First-principles data

crystal; symmetry; case; functional; remark; net spin magnetic moment per cell [μB]; maximum local spin moment [μB]
lanthanum sesquioxide; P6/mmm; neutral lanthanum vacancy, 30-atom simulation cell; WC; doubtful: the moment doesn't fit the electron count, so bands are partly filled on this k-mesh; 2.482; 0.194
InGaSSe; P3m1; neutral indium vacancy (next to 1 Ga and 3 S), 32-atom simulation cell; rev-vdW-DF2; doubtful; 0.223; 0.047
gallium orthoniobate; Pmc2₁; neutral gallium vacancy, 24-atom simulation cell; LDA; -; 1; 0.617
PtSSe; P3m1; neutral F interstitial, 24-atom cell; HSE06; doubtful; 0.499; 0.043
Mg₂TiGeO₆; R3; neutral fluorine interstitial defect, 40-atom simulation cell; PBE; -; 1; 0.176
WCrSe₄; P-6m2; neutral selenium vacancy (next to 3 Cr), 24-atom simulation cell; rev-vdW-DF2; doubtful; 4.065; 1.728
delafossite copper(I) gallium oxide; -; neutral gallium vacancy, 28-atom simulation cell; PBEsol; -; 2.999; 0.269
Sn₃S₅Se; P3m1; bismuth substitutional on sulfur (site 2 of 5), substituted fraction x = 1/20; PBE+D3(BJ); doubtful; 0.083; 0.016
Li₂ZrTeO₆; R3; neutral zirconium vacancy, 40-atom simulation cell; r²SCAN; -; 4; 0.682
molybdenum sulfoselenide; P-3m1; nitrogen substitutional on sulfur (site 2 of 2), substituted fraction x = 1/12; r2SCAN+D3(BJ); doubtful; 0.331; 0.072
GaAl2N3; P3m1; neutral Al vacancy (site 2 of 4), 48-atom cell; PBEsol; -; 2.982; 0.239
ordered Ga₀.₅Al₀.₅N; P3m1; neutral gallium vacancy (site 1 of 2), 32-atom simulation cell; PBEsol; doubtful: the moment doesn't fit the electron count, so bands are partly filled on this k-mesh; 2.818; 0.438
ferroelectric LiTaO3; R3c; neutral Ta-on-Li antisite, 40-atom cell; PBE; -; 2; 0.699
ordered GaSe₀.₇₅S₀.₂₅; P3m1; bromine substitutional on sulfur, substituted fraction x = 1/4; PBE+D4; doubtful: the moment doesn't fit the electron count, so bands are partly filled on this k-mesh; 0.556; 0.115
marcasite ferrous disulfide; Pnnm; chlorine substitutional on sulfur, substituted fraction x = 1/16; r²SCAN; -; 1; 0.295
La2GaAlO6; I4/m; Zr substituting for La, 1 in 8; PBE; -; 0.926; 0.793
CdHgSSe; R3m; neutral Cd vacancy, 28-atom cell; PBEsol; doubtful: the moment doesn't fit the electron count, so bands are partly filled on this k-mesh; 0.735; 0.081
Ba₃TiFe₂O₉; P-3m1; neutral oxygen vacancy (site 2 of 3), 30-atom simulation cell; LAK; doubtful: the moment doesn't fit the electron count, so bands are partly filled on this k-mesh; 17.82; 4.136
rock-salt sodium bromide; -; mercury substitutional on sodium, substituted fraction x = 1/16; PBEsol; -; 0.926; 0.334
inverse spinel dizinc stannate; Imma; tungsten substitutional on tin, substituted fraction x = 1/4; PBE; doubtful: the moment doesn't fit the electron count, so bands are partly filled on this k-mesh; 0.957; 0.674
MnZn₄Se₅; Cm; aluminum substitutional on zinc (site 1 of 4), substituted fraction x = 1/12; PBE; doubtful: the moment doesn't fit the electron count, so bands are partly filled on this k-mesh; 14.12; 4.025
ordered WS₀.₂₅Se₁.₇₅; P3m1; bromine substitutional on selenium (site 2 of 7), substituted fraction x = 1/21; PBE; doubtful; 0.000; 0.000
trigonal Cs3Sb2Br9; P-3m1; Ge substituting for Sb, 1 in 4; PBEsol; doubtful: the moment doesn't fit the electron count, so bands are partly filled on this k-mesh; 0.556; 0.107
Cs2MnTe2; C2/c; neutral Te vacancy, 30-atom cell; PBE; -; 0.000; 4.197
spinel tritin tetranitride; Fd-3m; neutral tin vacancy (4-fold site), 28-atom simulation cell; WC; -; 4; 0.763
ordered GeAs₀.₅P₀.₅; -; silicon substitutional on arsenic (site 3 of 3) in a sheet, 16.7% Si substitution; PBE; -; 1; 0.189
ordered KCl₀.₅Br₀.₅; R-3m; neutral chlorine vacancy, 28-atom simulation cell; RPBE; -; 0.983; 0.134
ordered Mg₀.₅Zn₀.₅Cl₂; P-4m2; selenium substitutional on chlorine (next to 2 Zn), 3.12% Se substitution; r2SCAN+D3(BJ); -; 1; 0.542
lithium chloride; P3m1; selenium substitutional on chlorine, substituted fraction x = 1/18; TASK; -; 1; 0.384
CdHgSTe; Pmm2; gold substitutional on cadmium, biaxial ε∥ = +2% on (001) ≡ {001}_tet, 12.5% Au; PBEsol; doubtful: the moment doesn't fit the electron count, so bands are partly filled on this k-mesh; 0.675; 0.087
InGaSeTe; P3m1; nitrogen substitutional on selenium (next to 3 In), substituted fraction x = 1/8; LDA; doubtful; 0.319; 0.084
tungsten(IV) telluride; -; neutral tungsten-on-tellurium antisite in a sheet, 36-atom simulation cell; r²SCAN; -; 2; 1.133